{"compound": "regular Si-O bond near the interface of SiO2 on relaxed Si0.25Ge0.75(001)", "system": "0.4 Å into the Si0.25Ge0.75 from interface 1, total charge 0, reaction: Si-O + H2 → Si-H + H-O", "method": "r2SCAN+rVV10", "remark": "one path at one site in one model; the products have a lower arrangement; not checked against measurements", "relative energy of the final state (zero: separated neutral site and H2 gas molecule) [eV]": 1.37}